Calculated properties

Q: What does r2SCAN ΔSCF on r2SCAN+rVV10 geometries give for a Cl atom (bonded to 3 Mo of the surface; one of 4 alike) of reacted WCl6 (split into Cl2W (on Mo) and 4 × Cl (on Mo)) on uncovered (110) face of molybdenum (coverage 0.89 per nm²) (remark: not checked against measurements; other products may be lower)?
A: The Cl 2p3/2 BE shift (after adding the work function of the surface without adsorbates, reference: Cl attached to W in WCl<sub>6</sub> vapor) is -1.71 eV, the Cl 2p3/2 BE shift, initial-state part (adsorbate-free surface WF added, reference: Cl bonded to W in gas-phase WCl<sub>6</sub>) is 0.46 eV and the Cl 2p3/2 BE shift due to final-state effects, referenced to Cl bound to W in WCl<sub>6</sub> vapor (WF of the adsorbate-free surface added to the BE) is -2.17 eV.

Task: estimate the HSE06 result for an added F atom (bonded to 2 Hf at 2.13 to 2.19 Å with an angle of 102°; 0.9 Å into the amorphous HfO2 from the interface) at an O vacancy with added 2 F (charge 0; 0.3 Å into the amorphous HfO2 from the interface) in a stack of a-HfO<sub>2</sub> on a-InGa<sub>3</sub>Zn<sub>2</sub>O<sub>8</sub> (remark: one small model of the interface).
Answer: net charge on F from ground-state IAO population analysis -0.51 e

Q: What does r2SCAN give for N on O's site next to a vacancy of O in alpha-SnO in P4/nmm (charge -1, atom: N with 4 Sn at 2.15 to 2.20 Å and 3 O at 2.77 to 2.78 Å, part of the defect)?
A: The ground-state Bader charge of N is -1.57 e.

Task: estimate the r2SCAN result for a Ga atom (bonded to 4 O; 2.50 Å from the defect) at interstitial H (charge -1; as a hydroxyl; nearest metals Ga at 2.5 Å, Ga at 2.5 Å, Ga at 2.5 Å, Zn at 2.6 Å and Ga at 3.2 Å) in amorphous Ga-Zn oxide (Ga:Zn = 5:1) (remark: such values missed their lab check; a learned potential made the glass; metals trap two of the electrons).
Answer: ⁷¹Ga quadrupole coupling C_Q (eQV_zz/h) -23.3 MHz and electric-field-gradient (EFG) asymmetry η 0.39

Q: What does HSE06-D3(BJ)//r2SCAN+rVV10 give for the reaction GeH3SiH3(g) + H* → GeH3* + SiH4(g) (exchange with a surface group; the two bonds swap partners) at a surface Sn atom next to Ge on H-covered Ge(001)-2×1 (2.56 nm² cell) (remark: not checked against measurements; the path's product lies well above the lowest)?
A: The energy change on going from the separated reactants to the separated products is 0.55 eV, the E<sub>rxn</sub> with the gaseous product still adsorbed, relative to the separated reactants is 0.33 eV and the product desorption energy is 0.22 eV.

Q: What does r2SCAN on HSE06 geometries give for Pt on Ga's site in zinc-blende GaP in F-43m (charge -2, spin 1/2, about Cs symmetry, nucleus: P with 4 Ga at 2.35 to 2.38 Å, 5.88 Å from the atom with the most spin) (remark: the isotropic part lacks core polarization)?
A: The ³¹P Fermi contact hyperfine constant is 41.9 MHz and the ³¹P anisotropic hyperfine coupling constant b (A∥ = a + 2b) is 4.39 MHz.

Q: What does DD-r2SCAN give for the Si<sub>Hf</sub>-W<sub>Hf</sub> associate in ordered Hf<sub>0.5</sub>Zr<sub>0.5</sub>O<sub>2</sub> in Pc, monoclinic (an ordered alloy, in its lowest form at each charge) (remark: not checked against measurements)?
A: The relaxation volume at charge +2, Fermi level at the top of the valence band is -5.0 Å3, the relaxation volume in charge state +2 with the Fermi level at the conduction band minimum is -0.7 Å3, the linear strain dependence of the formation energy under in-plane biaxial tension on (001), defect charge +2, Fermi level pinned at the valence band edge is -28 meV/% and the ∂E<sub>form</sub>/∂ε for [100] uniaxial loading with free lateral relaxation, tensile strain positive, charge +2, Fermi energy at the VBM is -113 meV/%.

Task: estimate the r2SCAN+rVV10 result for a slab model of the orthorhombic Pbcn HfO<sub>2</sub> (111) surface (free-standing, 5 cation layers) (indexed on a 4.9 × 5.7 × 5.2 Å cell, at +1.5% biaxial strain, bare) (remark: not checked against measurements; it may have no barrier to the lower form; only metastable).
Answer: surface stress component parallel to the 7.25 Å lattice vector (positive = tensile) 1.09 N/m, tension-positive surface stress at right angles to the cell's 7.25 Å side 1.10 N/m and magnitude of the surface shear stress along the 7.25 Å cell edge 0.61 N/m

Q: What does r2SCAN give for a Zn atom (neighbours O at 1.92, 2.01 and 2.02 Å; H at 1.60 Å; nearest metal Zn at 2.80 Å; 1.6 Å from the defect) at interstitial H (charge -1; as H on metal; nearest metals Zn at 1.6 Å, Zn at 1.7 Å, Ga at 2.7 Å, Zn at 3.0 Å and Ga at 3.5 Å) in Ga-Zn-O in the amorphous phase (Ga:Zn at. ratio 1:2) (remark: not checked against measurements; a learned potential made the glass; usually not the lowest form at this charge; includes a lasting rearrangement of the glass; without the cell's charged background, about 0.2 eV higher per unit of positive charge; with the core hole its sign may differ)?
A: The ΔE<sub>B</sub>(Zn 1s, initial state) with respect to the pristine-film Zn average is 0.59 eV and the change in the atom's initial-state Zn 1s binding energy on introducing the defect is 0.16 eV.

Q: What does r2SCAN on r2SCAN+rVV10 geometries give for an N atom (bonded to 2 C and Hf, and to Ge of the surface; one of 2 alike) of intact adsorbed Hf(NMe2)4 on adsorbate-free Ge(100) with buckled Ge-Ge dimers in a p(2×2) arrangement (coverage 0.78 per nm²)?
A: The Bader charge on N in the ground state is -1.28 e, the N Bader charge (core-hole state, incl. hole charge) is -1.23 e and the screening electrons gained by the adsorbate with the core hole (Bader count, which overstates charge transfer) is 0.32.

Task: estimate the r2SCAN + T-matrix and Boltzmann transport result for a Pb<sub>Zn</sub> center in rhombohedral GaInZnO<sub>4</sub> in R3m, rhombohedral (ordered model, charge +2, no free-carrier scattering, averaged over directions) (remark: this method missed its lab check on dopants that give free carriers; the defect's scattering is probably a little low; the real, disordered material conducts heat much less well).
Answer: phononic thermal conductivity at 300 K with 1 × 10¹⁷ defects per cubic centimeter 24.0 W/(m K), κ<sub>L</sub> at 300 K with 1 × 10¹⁸ defects/cm³ 23.7 W/(m K), κ<sub>ph</sub> (T = 300 K, n<sub>def</sub> = 1 × 10¹⁹ cm⁻³) 22.1 W/(m K), 300 K lattice thermal conductivity at a defect density of 1E20 cm-3 16.4 W/(m K) and lattice thermal conductivity at 300 K for a defect concentration of 1 × 10²¹ cm⁻³ 8.34 W/(m K)

Task: estimate the r2SCAN molecular dynamics result for the Sb PKA in cubic AlSb in F-43m, cubic (bonded to 4 Al, 144-atom cell at 0 K, kicked about 3° off [111], 68° from pointing at a bonded neighbour, on a line that passes 2.3 Å from the Al atom 4.6 Å ahead) (remark: not checked against measurements; from the kinematics of one head-on collision with a free atom).
Answer: minimum hydrogen ion kinetic energy to reach the recoil threshold for any stable defect 384 eV, minimum helium ion kinetic energy to reach the recoil threshold for any stable defect 101 eV, minimum boron ion kinetic energy to reach the recoil threshold for any stable defect 41.7 eV, minimum fluorine ion kinetic energy to reach the recoil threshold for any stable defect 26.8 eV, minimum argon ion kinetic energy to reach the recoil threshold for any stable defect 16.8 eV and minimum arsenic ion kinetic energy to reach the recoil threshold for any stable defect 13.3 eV

Q: What does r2SCAN+rVV10 give for one H2 molecule in CaMgSi<sub>2</sub>O<sub>6</sub> with an amorphous structure (at one cell's bottleneck, in a ring of 2 Mg, 3 Si and 5 O atoms, centred 2.01 Å from the nearest atom of the undisturbed glass, closest contact H to O 2.16 Å, at the transition state) (remark: a learned potential made the glass; one of the path's saddles is unconfirmed, so the barrier may be too low)?
A: The total Bader charge of the molecule is -0.03 e, the length of the intramolecular bond (r<sub>intra</sub>) is 0.738 Å, the maximum displacement magnitude among the glass matrix atoms is 0.32 Å and the energy cost of deforming the glass is 0.24 eV.

Task: estimate the RPBE//r2SCAN+rVV10 result for the reaction Hf(C2H5)4* → Hf vacancy + Hf(C2H5)4(g) at a top Hf atom (originally bonded to 6 F) on amorphous HfOF2 (1.39 nm² cell) (remark: not checked against measurements; one site of one small amorphous model).
Answer: desorption energy of the volatile etch product -1.55 eV

Q: What does r2SCAN+rVV10 give for a surface Ti atom (bonded to 8 Si, and to Cl of the adsorbate; 0.1 Å above the adsorbate-free surface's top heavy atom; one of 3 alike) beside reacted InCl3 (split into In (on Si) and 3 × Cl (on Ti)) on bare TiSi<sub>2</sub> (001) substrate (C54 phase) (coverage 0.64 per nm²) (remark: the thin slab distorts; the surface is metastable, as it has a lower form; other products may be lower)?
A: The shortest Ti–Si bond is 2.63 Å, the longest Ti–Si bond is 2.90 Å and the Ti(surface)-Cl(adsorbate) bond distance is 2.33 Å.

Task: estimate the collision-limit rate theory on PW6B95-D3(BJ)//ωB97X-D3(BJ) result for the gas-phase protolysis ZrH2F2 + H2 → ZrH3F + HF (remark: the same calculation in ωB97M-V missed its lab check on rates; no saddle was found, and the real rate may be far lower).
Answer: upper limit to log₁₀ k at 100 °C (high-pressure limit, k in cm³ molecule⁻¹ s⁻¹) -40.8, upper limit to log₁₀ k at 200 °C (high-pressure limit, k in cm³ molecule⁻¹ s⁻¹) -33.9, upper limit to log₁₀ k at 300 °C (high-pressure limit, k in cm³ molecule⁻¹ s⁻¹) -29.5 and upper limit to log₁₀ k at 400 °C (high-pressure limit, k in cm³ molecule⁻¹ s⁻¹) -26.3

Q: What does HSE06 give for V_O close to the interface of SiO<sub>2</sub> with unstrained Si<sub>0.25</sub>Ge<sub>0.75</sub>(001) (3.1 Å into the amorphous SiO2 from interface 1, at a site bonded to 2 Si, Fermi level at the VBM of Si0.25Ge0.75, against O2 molecules) (remark: one site in one model; not converged with the cell's size; not checked against measurements)?
A: The formation energy, charge state +2 is 8.95 eV and the formation energy, charge state +1 is 8.25 eV.

Q: What does r2SCAN-D4//ωB97X-D3(BJ) give for gas-phase abstraction from IrH(PF<sub>3</sub>)<sub>4</sub> by atomic hydrogen to form Ir(PF<sub>3</sub>)<sub>4</sub> and H<sub>2</sub> (remark: the same calculation in ωB97M-V missed its lab check on transition metals' reaction enthalpies; strong spin-orbit coupling is left out)?
A: The Δ<sub>r</sub>H(298 K) is -94.9 kJ mol⁻¹.

Q: What does rev-vdW-DF2 give for the reaction Ni(CH2CHCH2)2* → Ni(CH2CHCH2)* + CH2CHCH2* on Ni-terminated δ-Ni2Si(100) (axes b < a < c) precovered with 2.9 N(CH3)2 per nm² (1.05 nm² cell) (remark: the layer rearranges into a higher form than its reference, and a lower one may exist; DFT didn't follow the whole path)?
A: The breaking Ni-C bond distance at the TS is 2.02 Å, the ν<sub>imag</sub> of the transition state (magnitude, slab frozen) is 62 cm⁻¹, the net atomic Bader charges summed over the adsorbate in the transition state is -0.54 e and the zero-point energy correction to the forward activation energy is -0.01 eV.

Q: What does r2SCAN+rVV10 give for a Xe atom (bonded to 2 F) of intact adsorbed XeF2 on hydroxylated monoclinic ZrO2(-111), with 4.5 bridging OH per nm² (coverage 0.75 per nm²) (remark: at best metastable, as a reacted form is lower)?
A: The shortest Xe–F bond is 1.97 Å, the longest Xe–F bond is 2.07 Å and the z coordinate relative to the highest non-hydrogen atom of the slab without adsorbate is 1.7 Å.

Task: estimate the HSE06 result for Ti on Ga's site next to a vacancy of Ga in beta-Ga2O3 in C2/m (charge +1, spin 1/2, on the Ga site with 4 O at a mean 1.84 Å and the Ga site with 4 O at a mean 1.84 Å, about C2 symmetry, nucleus: Ga with 4 O at 1.82 to 1.87 Å, 3.53 Å from the atom with the most spin, mean of 2 alike) (remark: the ground state is unsure; may be spin-contaminated; the isotropic part lacks core polarization).
Answer: principal value of A(⁶⁹Ga) closest to zero 47.2 MHz, ⁶⁹Ga A-tensor eigenvalue of intermediate magnitude 49.9 MHz and largest-magnitude principal value of the ⁶⁹Ga hyperfine tensor 51.7 MHz

Task: estimate the r2SCAN ΔSCF result for an O atom (of a hydroxyl; neighbours In at 2.13 Å (which has 6 O), Ga at 2.20 Å (5 O), In at 2.25 Å (6 O); H at 0.974 Å; 0.97 Å from the defect) at interstitial H (charge +1; as a hydroxyl; nearest metals Ga at 2.2 Å, In at 2.6 Å, In at 2.6 Å, In at 2.7 Å and In at 2.7 Å) in amorphous In-Ga oxide (In:Ga = 3:1) (remark: a learned potential made the glass; without the cell's charged background, about 0.2 eV higher per unit of positive charge).
Answer: ΔE<sub>B</sub>(O 1s) with respect to the pristine-film O average 1.81 eV

Task: estimate the HSE06 result for a substitutional carbon defect (C_Si) near the SiO<sub>2</sub>-on-SiC interface (4H polytype, (11-20) plane) (2.0 Å into the amorphous SiO2 from interface 2, at a site bonded to 1 C + 3 O) (remark: one site in one model; its depth differs with its charge; this method missed its lab check).
Answer: C-13 A<sub>iso</sub> for the atom with the most unpaired spin in the -1 charge state 214.7 MHz

Q: What does RPBE + harmonic transition-state theory on rescaled rev-vdW-DF2 geometries and vibrations give for diffusion of H toward the bulk at the Si/Ti-terminated Ti<sub>5</sub>Si<sub>3</sub>(0001) surface (the most weakly bound atom of an adsorbed layer of 10.4 H atoms/nm² (5 per cell), with the others left on the surface, from its most stable site up to 2.15 Å deep to that 2.15 to 4.3 Å deep, no tunneling) (remark: not checked against measurements)?
A: The log₁₀[k(200 °C)/s⁻¹] is 9.3, the log₁₀[k(300 °C)/s⁻¹] is 9.9 and the log₁₀[k(400 °C)/s⁻¹] is 10.4.